Computed values

r2SCAN+rVV10 gives GeSe2F5 in C2/m a Ge-site Vzz of 13.3 ×10²¹ V/m², a Ge quadrupolar asymmetry parameter ηQ of 0.49, a magnitude of CQ(Ge) of 62.9 MHz, a position of the highest-frequency peak in the germanium NQR spectrum of 10.3 MHz, a Se-site Vzz of -39.7 ×10²¹ V/m² and a Se quadrupolar asymmetry parameter ηQ of 0.54. r2SCAN+U predicts that Cs2U3MoO12 in R-3m has a calculated minimum direct band gap of 0.96 eV and a calculated SOC-corrected band gap of 0.63 eV. HSE06 predicts that CaMn2O4 in Pbcm has a calculated minimum direct band gap of 3.65 eV. r2SCAN gives ordered Ba0.5Sr0.5Pt in #38 a real part of the dielectric function at 633 nm of 4.4 and an Im(ε) at 633 nm of 13. r2SCAN gives intermetallic ScRuZn in #74 a volume of 16.1 Å³/atom. r2SCAN predicts that LiVO2F2 in P21/c has a volume of 10.3 Å³/atom. r2SCAN predicts that intermetallic HfPd9Ag2 in #123 has a CIE 1976 lightness of 80, a CIE 1976 a* coordinate of 4, a colour coordinate b* of -2 and a chroma C* of 4. r2SCAN gives intermetallic Co5Zn in #189 an imaginary part of the interband dielectric function at 3 eV of 15 and an imaginary part of the interband dielectric function at 5 eV of 4.6. r2SCAN gives LaAlMoO6 (lanthanum aluminum molybdenum oxide) in #149 an electron effective mass in the ab plane of 1.3 m₀ and an electron m* (∥ c) of 1.9 m₀. r2SCAN predicts that intermetallic La2Pd6Cu in #12 has an avg. Bader vol. (La) of 20.5 Å³, an avg. Bader vol. (Pd) of 19.0 Å³ and an avg. Bader vol. (Cu) of 13.5 Å³. r2SCAN gives intermetallic Sc3CoIr2Sn3 in #189 a net magnetization of 0.00 μ_B/atom. HSE06 gives K2CdPuS4 (potassium cadmium plutonium sulfide) in #10 a calculated bandgap energy of 1.38 eV.